AsH3* on rutile TiO2(110) fluorinated with 5.2 on-top and 5.2 bridging F per nm², coverage 0.87 per nm², intact | r2SCAN+rVV10 (remark: not checked against measurements; depends on the slab's thickness; the surface is metastable, as it has a lower form) | adsorption energy, negative when adsorption is favourable -0.20 eV
EtOH adsorbed on bare tetragonal W2N(001), of the β-Mo2N type, coverage 0.68 per nm², intact | vdW-DF2 (remark: the same calculation in r2SCAN+rVV10 missed its lab check; the surface is metastable, as it has a lower form) | adsorption energy, negative when adsorption is favourable -1.03 eV
H2O adsorbed on Al/Ru-terminated RuAl(110) | rev-vdW-DF2 (remark: this method missed its lab check) | surface binding energy of the adsorbate, Eb (negative if bound) -0.54 eV
SiH3Cl adsorbate on Si-terminated Mo3Si(110) bearing 17.7 Mo atoms nm⁻², 1.35 nm² cell | rev-vdW-DF2 (remark: this method missed its lab check on clean surfaces; an adsorbed state may be short-lived; it may split as it lands) | surface binding energy of the adsorbate, Eb (negative if bound) -0.84 eV
SiH2Cl2 on Co/Si-terminated CoSi(100) with 0.6 iPr-dad nm⁻² preadsorbed, 1.56 nm² cell, iPr-dad: 1,4-diisopropyl-1,4-diazabutadiene | r2SCAN+rVV10//rev-vdW-DF2 (remark: the same calculation in rev-vdW-DF2 missed its lab check on clean surfaces; the energy of spin polarization is rev-vdW-DF2's; an adsorbed state may be short-lived; the slab's lower magnetic state isn't used) | surface binding energy of the adsorbate, Eb (negative if bound) -2.12 eV
SiMe3Cl adsorbed on amorphous Si3N4 with 4.3 F and 4.3 NH per nm², coverage 0.86 per nm², intact | r2SCAN+rVV10 (remark: not checked against measurements; one small patch, and a learned potential made the glass; the surface is metastable, as it has a lower form) | adsorption energy, negative when adsorption is favourable -0.62 eV
OH on (2×2)-reconstructed GaAs(100) with one H per surface As dimer, coverage 0.78 per nm², intact | RPBE-D3//r2SCAN+rVV10 (remark: not checked against measurements; at best metastable, as a reacted form is lower in r2SCAN+rVV10; a bond of the surface opens) | adsorption energy, negative when adsorption is favourable -2.27 eV
SiH(CH3)3 adsorbed on a Ru(0001) slab already carrying 3.1 Me-amd per nm², 1.59 nm² cell, Me-amd: N,N'-dimethylacetamidinate | RPBE//rev-vdW-DF2 (remark: the same calculation in rev-vdW-DF2 missed its lab check on clean surfaces) | surface binding energy of the adsorbate, Eb (negative if bound) 0.25 eV
O2* on hfac-precovered Ir(211) (1.6 hfac/nm²), 1.82 nm² cell, hfac: hexafluoroacetylacetonate | optB88-vdW//rev-vdW-DF2 (remark: the same calculation in rev-vdW-DF2 missed its lab check on clean surfaces) | surface binding energy of the adsorbate, Eb (negative if bound) -2.73 eV
SiH3N(CH3)2 on Ni/Si-terminated NiSi(111) with 1.9 Me-amd nm⁻² preadsorbed, 1.54 nm² cell, Me-amd: N,N'-dimethylacetamidinate | RPBE//rev-vdW-DF2 (remark: the same calculation in rev-vdW-DF2 missed its lab check on clean surfaces; the layer rearranges into a higher form than its reference, and a lower one may exist; an adsorbed state may be short-lived; the search may have missed a lower arrangement of the layer) | surface binding energy of the adsorbate, Eb (negative if bound) 0.43 eV
Ta(NMe2)5 adsorbed on bare Pt(111), coverage 0.94 per nm², intact | rev-vdW-DF2 (remark: the same calculation in r2SCAN+rVV10 missed its lab check; partly dissociated, with a bond stretched by over 18%) | adsorption energy, negative when adsorption is favourable -1.51 eV
HBr adsorbate on graphite(0001), coverage 0.77 per nm², intact | r2SCAN+rVV10 (remark: not checked against measurements) | adsorption energy, negative when adsorption is favourable -0.19 eV
AlH3(N(CH3)3) adsorbed on Al/Ni-terminated NiAl(110) precovered with 2.4 dmap per nm², 1.64 nm² cell, dmap: 1-dimethylamino-2-propoxide | r2SCAN+rVV10//rev-vdW-DF2 (remark: the same calculation in rev-vdW-DF2 missed its lab check on clean surfaces; the layer has a lower arrangement that the search missed) | surface binding energy of the adsorbate, Eb (negative if bound) -2.09 eV
Al(Me-amd)Cl2 adsorbed on Al/Cu-terminated η2-CuAl(001) (axes b < c < a), Me-amd: N,N'-dimethylacetamidinate | optB88-vdW//rev-vdW-DF2 (remark: the same calculation in rev-vdW-DF2 missed its lab check) | surface binding energy of the adsorbate, Eb (negative if bound) -2.18 eV | formation energy w.r.t. Al(s) + CH4(g) + NH3(g) + HCl(g) + H2(g) -1.59 eV
SiH3CH3 adsorbed on Si-terminated NiSi2(111) precovered with 5.2 CH3 per nm², 1.15 nm² cell | RPBE//rev-vdW-DF2 (remark: the same calculation in rev-vdW-DF2 missed its lab check on clean surfaces) | surface binding energy of the adsorbate, Eb (negative if bound) 0.28 eV | coverage-induced change in adsorption energy from the clean surface (positive if weaker) 0.14 eV
Zn(C2H5)2 adsorbed on (110)-oriented molybdenum after prior adsorption of 2.3 C₅H₅ groups per nm², 1.75 nm² cell | r2SCAN+rVV10//rev-vdW-DF2 (remark: the same calculation in rev-vdW-DF2 missed its lab check on clean surfaces) | surface binding energy of the adsorbate, Eb (negative if bound) -1.80 eV
atomic N adsorbed on fluorinated bixbyite In2O3(111), with 10.1 F per nm², coverage 0.56 per nm² | r2SCAN+rVV10 (remark: not checked against measurements; the gap nearly closes, so it's sensitive to the cell and method; one of several forms of this termination; a bond of the surface opens) | adsorption energy, negative when adsorption is favourable -1.42 eV | binding energy relative to ½ N2 (negative = more stable than ½ N2) 3.38 eV
SiMe3Cl adsorbed on Ge(110), with one H on each top Ge atom, coverage 0.74 per nm², intact | ωB97M-V//r2SCAN+rVV10 (remark: not checked against measurements) | adsorption energy, negative when adsorption is favourable -0.37 eV
Si2Cl6 adsorbed on Si-terminated C54-TiSi2(111) precovered with 3.7 N(CH3)2 per nm², 1.36 nm² cell | RPBE//rev-vdW-DF2 (remark: the same calculation in rev-vdW-DF2 missed its lab check on clean surfaces) | surface binding energy of the adsorbate, Eb (negative if bound) 0.31 eV | coverage-induced change in adsorption energy from the clean surface (positive if weaker) -0.07 eV
HCOOH(ads) on clean Ti(0001), coverage 0.84 per nm², intact | rev-vdW-DF2 (remark: the same calculation in r2SCAN+rVV10 missed its lab check; the program warned about an electronic state; at best metastable, as a reacted form is lower in r2SCAN+rVV10) | adsorption energy, negative when adsorption is favourable -3.01 eV
hexafluorobutadiene adsorbed on GaN(0001), with NH2 on three in four of the top Ga atoms and NH3 on the rest, coverage 0.95 per nm², intact | HSE06-D3//r2SCAN+rVV10 (remark: not checked against measurements; the slab has an unscreened polarization field; at best metastable, as a reacted form is lower in r2SCAN+rVV10) | adsorption energy, negative when adsorption is favourable -0.37 eV
GaMe3 adsorbed on bare tetragonal SrTiO3(001), SrO-ended, coverage 0.83 per nm², intact | HSE06-D3//r2SCAN+rVV10 (remark: not checked against measurements; the real surface's reconstruction is left out) | adsorption energy, negative when adsorption is favourable -2.54 eV
SiMe3Cl adsorbed on fluorinated MgO(111), with 13.1 bridging F per nm², coverage 1.09 per nm², intact | rev-vdW-DF2//r2SCAN+rVV10 (remark: not checked against measurements) | adsorption energy, negative when adsorption is favourable -0.26 eV
O2 adsorbate on 4H-SiC(000-1) with a complete C–H termination layer, coverage 1.02 per nm², intact | r2SCAN+rVV10 (remark: not checked against measurements; the gap nearly closes, so it's sensitive to the cell and method; at best metastable, as a reacted form is lower in r2SCAN+rVV10) | adsorption energy, negative when adsorption is favourable -0.10 eV